{"compound": "amorphous InGaZnO4 of low density (5.24 g/cm³)", "system": "Zn atom (neighbours O at 1.84, 1.90, 2.04 and 2.16 Å; nearest metal In at 3.00 Å; 3.02 Å from the defect) at interstitial H (charge +1; as a hydroxyl; nearest metals Zn at 2.5 Å, In at 2.7 Å, Zn at 3.0 Å, Zn at 3.1 Å and Ga at 3.4 Å)", "method": "LAK on r2SCAN geometries", "remark": "such values missed their lab check; a learned potential made the glass; includes a lasting rearrangement of the glass", "C_Q (e²qQ/h) of ⁶⁷Zn [MHz]": 35.2, "η (EFG)": 0.58}
{"compound": "amorphous In-Zn-O with In:Zn = 2:1", "system": "Zn atom (bonded to 4 O at 1.97 to 2.05 Å), defect-free, quenched sample 4", "method": "r2SCAN with semicore states", "remark": "such values missed their lab check; a learned potential made the glass; the sign means little, as η is near 1", "C_Q (e²qQ/h) of ⁶⁷Zn [MHz]": -15.0}
{"compound": "non-crystalline In–Ga–Zn oxide with [In]:[Ga]:[Zn] = 1:1:4", "system": "Zn atom (bonded to 4 O; 3.19 Å from the defect) at an O vacancy with one H 2.9 Å away (charge -1; as H on metal; the missing O was bonded to 4 Zn; the metals nearest to the vacant site are Zn at 1.1 Å, Zn at 1.6 Å, Zn at 2.2 Å, Zn at 3.2 Å and Zn at 3.3 Å)", "method": "HSE06 on r2SCAN geometries", "remark": "such values missed their lab check; a learned potential made the glass; metals trap two of the electrons, and in HSE06 such forms are almost never as stable as charge +1; includes a lasting rearrangement of the glass", "C_Q (e²qQ/h) of ⁶⁷Zn [MHz]": 21.8}
{"compound": "non-crystalline In–Ga–Zn oxide with [In]:[Ga]:[Zn] = 1:3:6", "system": "Zn atom (bonded to 4 O; 2.52 Å from the defect) at an O vacancy holding one H (charge -1; as H on metal; the missing O was bonded to 2 Ga and 1 Zn; nearest metals Ga at 1.7 Å, Zn at 1.9 Å, Ga at 2.5 Å, Zn at 3.2 Å and Ga at 3.3 Å)", "method": "HSE06 on r2SCAN geometries", "remark": "such values missed their lab check; a learned potential made the glass; it may ionize in a larger cell; metals trap two of the electrons, and in HSE06 such forms are almost never as stable as charge +1; the sign means little, as η is near 1", "C_Q (e²qQ/h) of ⁶⁷Zn [MHz]": -35.6}
{"compound": "non-crystalline In–Ga–Zn oxide with [In]:[Ga]:[Zn] = 2:1:3", "system": "Zn atom (bonded to 4 O; 1.74 Å from the defect) at an O vacancy with two H 3.6 and 3.9 Å away (charge +2; as one H on metal and a hydroxyl; the missing O was bonded to 1 In and 3 Zn; the metals nearest to the vacant site are Zn at 1.7 Å, Zn at 2.2 Å, Zn at 2.2 Å, In at 2.5 Å and Zn at 3.0 Å)", "method": "LAK on r2SCAN geometries", "remark": "such values missed their lab check; a learned potential made the glass", "C_Q (e²qQ/h) of ⁶⁷Zn [MHz]": 20.5}
{"compound": "amorphous Ga-Zn-O with Ga:Zn = 2:1", "system": "Zn atom (bonded to 4 O; 3.93 Å from the defect) at an O vacancy holding one H (charge +1; as H on metal; the missing O was bonded to 3 Ga; nearest metals Ga at 1.6 Å, Ga at 2.7 Å, Ga at 3.2 Å, Ga at 3.4 Å and Zn at 3.4 Å)", "method": "DFT (r2SCAN)", "remark": "such values missed their lab check; a learned potential made the glass", "C_Q (e²qQ/h) of ⁶⁷Zn [MHz]": 18.9, "η (EFG)": 0.74}
{"compound": "non-crystalline In–Ga–Zn oxide with [In]:[Ga]:[Zn] = 3:1:1", "system": "Zn atom (bonded to 4 O; 3.73 Å from the defect) at an O vacancy holding one H (charge +1; as H on metal; the missing O was bonded to 1 In and 2 Ga; nearest metals Ga at 1.9 Å, Ga at 2.2 Å, In at 2.8 Å, In at 3.4 Å and In at 3.5 Å)", "method": "LAK on r2SCAN geometries", "remark": "such values missed their lab check; a learned potential made the glass; the sign means little, as η is near 1", "C_Q (e²qQ/h) of ⁶⁷Zn [MHz]": -19.5}
{"compound": "amorphous Ga-Zn-O with Ga:Zn = 1:5", "system": "Zn atom (bonded to 4 O; 2.73 Å from the defect) at an O vacancy (charge +2; the missing O was bonded to 1 Ga and 2 Zn; nearest metals Ga at 2.4 Å, Zn at 2.7 Å, Zn at 2.7 Å, Zn at 2.7 Å and Zn at 2.8 Å)", "method": "HSE06 on r2SCAN geometries", "remark": "such values missed their lab check; a learned potential made the glass", "C_Q (e²qQ/h) of ⁶⁷Zn [MHz]": -14.5}
{"compound": "amorphous Ga-Zn-O with Ga:Zn = 1:1", "system": "Zn atom (bonded to 4 O and 1 H; to 4 O without the defect; 1.77 Å from the defect) at an O vacancy with one H 2.5 Å away (charge -1; as H on metal; the missing O was bonded to 1 Ga and 2 Zn; the metals nearest to the vacant site are Ga at 1.6 Å, Zn at 1.7 Å, Zn at 2.2 Å, Ga at 2.9 Å and Ga at 3.3 Å)", "method": "HSE06 on r2SCAN geometries", "remark": "such values missed their lab check; a learned potential made the glass; metals trap two of the electrons", "C_Q (e²qQ/h) of ⁶⁷Zn [MHz]": 7.3}
{"compound": "amorphous In-Zn-O with In:Zn = 1:3", "system": "Zn atom (bonded to 4 O; 3.53 Å from the defect) at an O vacancy (charge 0; the missing O was bonded to 1 In and 3 Zn; nearest metals Zn at 1.8 Å, Zn at 1.9 Å, In at 2.2 Å, Zn at 2.8 Å and Zn at 3.4 Å)", "method": "HSE06 on r2SCAN geometries", "remark": "such values missed their lab check; a learned potential made the glass", "C_Q (e²qQ/h) of ⁶⁷Zn [MHz]": 16.9}
{"compound": "amorphous In-Zn-O with In:Zn = 1:5", "system": "Zn atom (bonded to 3 O; to 4 O without the defect; 3.05 Å from the defect) at interstitial H (charge -1; as a hydroxyl; nearest metals Zn at 2.4 Å, Zn at 2.4 Å, Zn at 2.4 Å, Zn at 2.6 Å and Zn at 2.7 Å)", "method": "LAK on r2SCAN geometries", "remark": "such values missed their lab check; a learned potential made the glass; metals trap two of the electrons, and in HSE06 such forms are almost never as stable as charge +1; includes a lasting rearrangement of the glass", "C_Q (e²qQ/h) of ⁶⁷Zn [MHz]": -17.7}
{"compound": "amorphous In-Zn-O with In:Zn = 5:1", "system": "Zn atom (bonded to 5 O; 2.87 Å from the defect) at an O vacancy with one H 4.1 Å away (charge +1; as H on metal; the missing O was bonded to 4 In; the metals nearest to the vacant site are In at 2.2 Å, In at 2.3 Å, In at 2.5 Å, In at 2.7 Å and Zn at 2.9 Å)", "method": "LAK on r2SCAN geometries", "remark": "such values missed their lab check; a learned potential made the glass; the sign means little, as η is near 1", "C_Q (e²qQ/h) of ⁶⁷Zn [MHz]": 25.4}
{"compound": "non-crystalline In–Ga–Zn oxide with [In]:[Ga]:[Zn] = 1:4:1", "system": "Zn atom (bonded to 4 O; 2.54 Å from the defect) at interstitial H (charge +1; as a hydroxyl; nearest metals Ga at 2.4 Å, Zn at 2.5 Å, In at 2.6 Å, In at 2.8 Å and Zn at 3.4 Å)", "method": "HSE06 on r2SCAN geometries", "remark": "such values missed their lab check; a learned potential made the glass", "C_Q (e²qQ/h) of ⁶⁷Zn [MHz]": 25.7}
{"compound": "amorphous In-Zn-O with In:Zn = 1:1", "system": "Zn atom (bonded to 4 O; 3.95 Å from the defect) at an O vacancy with one H 4.2 Å away (charge +1; as H on metal; the missing O was bonded to 3 In and 1 Zn; the metals nearest to the vacant site are In at 2.0 Å, In at 2.3 Å, In at 2.5 Å, Zn at 2.6 Å and Zn at 2.6 Å)", "method": "LAK on r2SCAN geometries", "remark": "such values missed their lab check; a learned potential made the glass", "C_Q (e²qQ/h) of ⁶⁷Zn [MHz]": 33.5}
{"compound": "amorphous Ga-Zn oxide (Ga:Zn = 1:2)", "system": "Zn atom (bonded to 4 O; 3.74 Å from the defect) at interstitial H (charge -1; as H on metal; nearest metals Zn at 1.7 Å, Ga at 1.7 Å, Zn at 2.7 Å, Zn at 3.0 Å and Zn at 3.1 Å)", "method": "DFT (r2SCAN)", "remark": "such values missed their lab check; a learned potential made the glass; usually not the lowest form at this charge", "C_Q (e²qQ/h) of ⁶⁷Zn [MHz]": 32.0, "η (EFG)": 0.14}
{"compound": "amorphous Ga-Zn-O with Ga:Zn = 5:1", "system": "Zn atom (with a share of the trapped electrons; neighbours O at 1.96, 2.01 and 2.04 Å; nearest metal Ga at 2.54 Å; 2.29 Å from the defect) at interstitial H (charge -1; as a hydroxyl; nearest metals Zn at 2.3 Å, Ga at 2.3 Å, Ga at 2.4 Å, Ga at 2.7 Å and Ga at 3.0 Å)", "method": "DFT (r2SCAN)", "remark": "such values missed their lab check; a learned potential made the glass; metals trap two of the electrons; includes a lasting rearrangement of the glass; the sign means little, as η is near 1", "C_Q (e²qQ/h) of ⁶⁷Zn [MHz]": 16.6, "η (EFG)": 1}
{"compound": "amorphous In-Zn oxide (In:Zn = 1:2)", "system": "Zn atom (with a share of the trapped electrons; neighbours O at 2.00, 2.00 and 2.15 Å; nearest metal Zn at 2.35 Å; 3.92 Å from the defect) at interstitial H (charge -1; as a hydroxyl; nearest metals Zn at 2.2 Å, In at 2.5 Å, Zn at 2.5 Å, Zn at 2.6 Å and Zn at 2.7 Å)", "method": "LAK on r2SCAN geometries", "remark": "such values missed their lab check; a learned potential made the glass; it may ionize in a larger cell; metals trap two of the electrons, and in HSE06 such forms are almost never as stable as charge +1; includes a lasting rearrangement of the glass; the sign means little, as η is near 1", "C_Q (e²qQ/h) of ⁶⁷Zn [MHz]": 20.2, "η (EFG)": 0.90}
{"compound": "non-crystalline In–Ga–Zn oxide with [In]:[Ga]:[Zn] = 1:1:2", "system": "Zn atom (neighbours O at 1.87, 1.87 and 1.92 Å; nearest metal Zn at 2.83 Å; 2.45 Å from the defect) at an O vacancy (charge +2; the missing O was bonded to 2 In, 1 Ga and 1 Zn; nearest metals In at 2.3 Å, Zn at 2.5 Å, Ga at 2.8 Å, In at 2.8 Å and Ga at 3.0 Å)", "method": "DFT (r2SCAN)", "remark": "such values missed their lab check; a learned potential made the glass", "C_Q (e²qQ/h) of ⁶⁷Zn [MHz]": 59.4, "η (EFG)": 0.10}
{"compound": "non-crystalline In–Ga–Zn oxide with [In]:[Ga]:[Zn] = 2:1:2", "system": "Zn atom (bonded to 4 O at 1.91 to 2.13 Å), defect-free, quenched sample 7", "method": "LAK on r2SCAN geometries", "remark": "such values missed their lab check; a learned potential made the glass", "C_Q (e²qQ/h) of ⁶⁷Zn [MHz]": 19.9}
{"compound": "non-crystalline In–Ga–Zn oxide with [In]:[Ga]:[Zn] = 10:1:1", "system": "Zn atom (bonded to 4 O and 1 H; to 4 O without the defect; 2.16 Å from the defect) at interstitial H (charge -1; as H on metal; nearest metals In at 1.8 Å, Zn at 2.2 Å, In at 2.8 Å, In at 3.2 Å and In at 3.2 Å)", "method": "LAK on r2SCAN geometries", "remark": "such values missed their lab check; a learned potential made the glass; usually not the lowest form at this charge; includes a lasting rearrangement of the glass", "C_Q (e²qQ/h) of ⁶⁷Zn [MHz]": -17.9}